{"compound": "(0001) trigonal ZrGa₂Al surface", "space_group": "#164", "method": "DFT (r2SCAN)", "surface formation energy [J/m^2]": 0.73}
{"compound": "(112̄2) trigonal BiTiRuO₆ surface", "space_group": "#149", "method": "DFT (r2SCAN)", "surface formation energy [J/m^2]": 0.73}
{"compound": "(100) orthorhombic CsRbF₂ surface", "space_group": "#62", "method": "DFT (r2SCAN)", "surface formation energy [J/m^2]": 0.26}
{"compound": "(011̄) triclinic RbHg₄In₂Ga₃Se₆S₆ surface", "space_group": "#1", "method": "DFT (r2SCAN)", "surface formation energy [J/m^2]": 0.33}
{"compound": "(001) monoclinic Ni₅As₃ surface", "space_group": "#15", "system": "no spin", "method": "DFT (r2SCAN)", "surface formation energy [J/m^2]": 0.80}
{"compound": "(101) triclinic La₇Mg₅Hf₃TaO₂₄ surface", "space_group": "#1", "method": "DFT (r2SCAN)", "surface formation energy [J/m^2]": 1.33}
{"compound": "hexagonal aluminum arsenide (AlAs)", "space_group": "#186", "system": "(112̄0) surface", "method": "r2SCAN+rVV10", "surface formation energy [J/m^2]": 0.93}
{"compound": "(011̄2) rhombohedral Ca₂AlSbO₆ surface", "space_group": "#148", "method": "DFT (r2SCAN)", "surface formation energy [J/m^2]": 1.46}
{"compound": "Ni9Al2O12", "space_group": "C2/m", "system": "(11-3) surface", "method": "r2SCAN+U", "surface formation energy [J/m^2]": 1.69}
{"compound": "ScTi2N3", "space_group": "C2/m", "system": "(131) surface", "method": "DFT (r2SCAN)", "surface formation energy [J/m^2]": 1.47}
{"compound": "(110) A15 Nb₃Sb surface", "method": "DFT (r2SCAN)", "surface formation energy [J/m^2]": 2.07}
{"compound": "(101) orthorhombic HfSnO₄ surface", "space_group": "#51", "method": "DFT (r2SCAN)", "surface formation energy [J/m^2]": 1.42}
{"compound": "Y3CuSiS7", "space_group": "P63", "system": "(10-10) surface", "method": "DFT (r2SCAN)", "surface formation energy [J/m^2]": 0.67}
{"compound": "(101̄1) rhombohedral GeOs₄Te₇ surface", "space_group": "#146", "method": "DFT (r2SCAN)", "surface formation energy [J/m^2]": 0.85}
{"compound": "(011̄1) trigonal HfZnP₂ surface", "space_group": "#156", "method": "DFT (r2SCAN)", "surface formation energy [J/m^2]": 0.74}
{"compound": "(201) triclinic Zr₆RuO surface", "space_group": "#2", "method": "DFT (r2SCAN)", "surface formation energy [J/m^2]": 1.75}
{"compound": "(110) tetragonal Zr₆GeSi surface", "space_group": "#81", "method": "DFT (r2SCAN)", "surface formation energy [J/m^2]": 1.77}
{"compound": "(311) cubic Mo₂Be₃Si surface", "space_group": "#212", "method": "DFT (r2SCAN)", "surface formation energy [J/m^2]": 2.70}
{"compound": "(100) triclinic Ni₃IrAs₄Se₄ surface", "space_group": "#1", "method": "DFT (r2SCAN)", "surface formation energy [J/m^2]": 0.49}
{"compound": "La2InGe2", "space_group": "P4/mbm", "system": "(211) surface", "method": "r2SCAN+rVV10", "surface formation energy [J/m^2]": 1.01}
{"compound": "NaBa3CaB3N6", "space_group": "R-3m", "system": "(10-10) surface", "method": "DFT (r2SCAN)", "remark": "may be polar", "surface formation energy [J/m^2]": 0.95}
{"compound": "(010) orthorhombic Cs₃YRu₄Si₂P₂ surface", "space_group": "#63", "system": "another cut", "method": "r2SCAN+rVV10", "surface formation energy [J/m^2]": 0.13}
{"compound": "(331) cubic TaCoPtZn surface", "space_group": "#216", "method": "DFT (r2SCAN)", "surface formation energy [J/m^2]": 2.27}
{"compound": "YPt2Cu7Au3", "space_group": "Imm2", "system": "(130) surface", "method": "DFT (r2SCAN)", "surface formation energy [J/m^2]": 1.40}
{"compound": "(001) tetragonal BaPdPtIn₂ surface", "space_group": "#129", "method": "DFT (r2SCAN)", "surface formation energy [J/m^2]": 0.88}
{"compound": "(011̄1) trigonal HgCd₂ surface", "space_group": "#164", "method": "r2SCAN+rVV10", "surface formation energy [J/m^2]": 0.54}
{"compound": "(101̄4) trigonal CeThO₄ surface", "space_group": "#164", "method": "r2SCAN+rVV10", "surface formation energy [J/m^2]": 1.15}
{"compound": "Rh2CuGa4", "space_group": "R3m", "system": "(11-20) surface", "method": "DFT (r2SCAN)", "surface formation energy [J/m^2]": 1.18}
{"compound": "Mo3Zn2N", "space_group": "P4132", "system": "(211) surface", "method": "DFT (r2SCAN)", "surface formation energy [J/m^2]": 2.27}
{"compound": "orthorhombic TlO(OH)", "space_group": "#31", "system": "(110) surface", "method": "r2SCAN+rVV10", "surface formation energy [J/m^2]": 0.88}
{"compound": "(001) tetragonal bismuth oxyiodide surface", "method": "r2SCAN+D4", "surface formation energy [J/m^2]": 0.11}
{"compound": "(110) tetragonal Al₂VO₄ surface", "space_group": "#91", "method": "r2SCAN+U", "surface formation energy [J/m^2]": 1.71}